| Compound | Case | Theory | Remark | Result |
|---|---|---|---|---|
| a shorted capacitor of wurtzite Al0.67Sc0.33N (0001) between Ti-ended TiN(111) electrodes | 8 cation planes thick, ordered alloy with zigzag chains of the rarer cation, rock-salt TiN strained to fit the film, single domain, with 1/3 F added for each outermost cation at its top interface, polarized toward the top interface, planes counted from the interface that the polarization points away from | r2SCAN+rVV10 | not checked against measurements; the electrode is strained by up to 5.6% | N(E<sub>F</sub>) in cation plane 7 0.0024 per eV per cation; N(E<sub>F</sub>) in cation plane 8 0.022 per eV per cation |
| freestanding Hf<sub>0.5</sub>Zr<sub>0.5</sub>O<sub>2</sub> membrane with (001) faces and 6 cation layers, derived from the tetragonal P42/nmc polymorph | Miller indices referred to a 3.6 × 3.6 × 5.2 Å cell, alternating Hf and Zr planes, 4 H<sub>2</sub>O adsorbed per 26 Å² cell on each surface | r2SCAN+rVV10 | not checked against measurements; it may have no barrier to the lower form; some molecules are loosely bound and turn easily; sensitive to the arrangement of H; only metastable | average bond length of 2-fold coordinated O at the surface with the higher vacuum level 2.02 Å; Bader charge averaged over O atoms bound to 2 cations on the face of higher vacuum level -1.27 e; average bond length of 4-fold coordinated O at the surface with the higher vacuum level 2.22 Å; Bader charge averaged over O atoms bound to 4 cations on the face of higher vacuum level -1.33 e; mean bond distance of OH bridging 2 cations on the side with the higher vacuum level 2.24 Å; mean Bader charge on OH coordinated to 2 cations on the higher-vacuum-level side -0.70 e |
| amorphous Ga-Zn-O with Ga:Zn = 2:1 | O atom (neighbours Ga at 1.86 Å (which has 3 O), Ga at 1.87 Å (4 O), Ga at 2.06 Å (5 O); 2.69 Å from the defect) at an O vacancy with one H 3.6 Å away (charge 0; as H on metal; the missing O was bonded to 2 Ga and 1 Zn; the metals nearest to the vacant site are Ga at 1.6 Å, Ga at 1.8 Å, Zn at 2.1 Å, Ga at 3.2 Å and Ga at 3.3 Å) | HSE06 on r2SCAN geometries | a learned potential made the glass; this form is never the stable one in HSE06 | s-orbital spin population in the atom's PAW sphere 0.006 electrons; p-orbital spin population in the atom's PAW sphere 0.065 electrons |
| α-cristobalite SiO<sub>2</sub>(101) surface with 4.9 single silanol groups/nm² | reaction O-H* + Si2Cl6 + NH3 → O-Si(SiCl3)Cl2* + NH3·HCl (first ligand exchange; SiCl3 = trichlorosilyl), computational cell spanning 1.63 nm^2 | HSE06-D3(BJ)//r2SCAN+rVV10 with a ωB97M-V cluster correction | r2SCAN+rVV10 missed its lab check on barriers; the saddle covers only part of the step | intrinsic activation energy (adsorbed state to transition state) 0.34 eV; transition state energy E<sub>TS</sub> referenced to the non-interacting reactants -1.07 eV |
| zinc-blende gallium monophosphide | point defect Cl<sub>P</sub>, 1 x 10^20 uncharged defects per cm³, chlorine relaxed away from the ideal site | PBEsol (partly with r2SCAN force constants) + T-matrix and Boltzmann transport | the same calculation in r2SCAN missed its lab check; rough, as an atom is too loosely held to be harmonic | lattice thermal conductivity at 300 K with a boundary scattering length of 20 nm 5.20 W/m·K; lattice thermal conductivity at 300 K with a boundary scattering length of 100 nm 8.93 W/m·K; lattice thermal conductivity at 300 K with a boundary scattering length of 1000 nm 13.2 W/m·K |
| OH/NH-terminated β-Si<sub>3</sub>N<sub>4</sub>(0001) with 6.0 OH nm⁻² and 6.0 NH nm⁻² | N atom (in C10H31N5Ta, which has no bond to the surface; bonded to 2 C and Ta; one of 4 alike) of reacted Ta(NMe2)5 (turned into C10H31N5Ta (with H from the slab, with no bond to the surface)), coverage 0.67 × 10¹⁴ cm⁻² | r2SCAN+rVV10 | the surface is metastable, as it has a lower form; other products may be lower | minimum bond distance r<sub>min</sub>(N–C) 1.45 Å; largest bond length d(N–C) 1.46 Å; d_N-Ta 1.96 Å; vertical position with respect to the top non-H surface atom prior to adsorption 3.8 Å |
| oxidation of the Si–Ge bond in Si(OH)<sub>3</sub>-GeH<sub>3</sub> (a cluster model of SiGe) by aqueous H<sub>2</sub>O<sub>2</sub> in the presence of NH<sub>3</sub> | +3 explicit H2O, [preassociated etchant] = 1 M, stepwise oxidation | PBE0-D3(BJ)/SMD//B3LYP-D4 | this method missed its lab check | ΔG of the reactant complex vs. separated reactants (25 °C) 13.4 kJ/mol; activation free energy from the separated reactants to the first transition state (Si–O bond formation) at 25 °C 53.7 kJ/mol; G<sub>rel</sub> of the intermediate (adduct, 25 °C, separated reactants as reference) 38.0 kJ/mol; Gibbs free energy of TS2 (Ge–O bond formation, Si–Ge and O–O bond cleavage, H transfer) relative to the separated reactants at 25 °C 46.7 kJ/mol; ΔG<sub>PC</sub> relative to isolated reactants (T = 25 °C) -432.3 kJ/mol |
| AlMe2(OiPr) adsorbed on hydroxylated wurtzite ZnO(0001), with 5.6 bridging OH per nm² | molecularly adsorbed at 0.92 per nm² | r2SCAN+rVV10 | not checked against measurements; the slab has an unscreened polarization field; counts from the monomer, though the vapour can be largely dimers; a bond of the surface opens | adsorption energy E<sub>ads</sub> (negative = exothermic) -3.08 eV |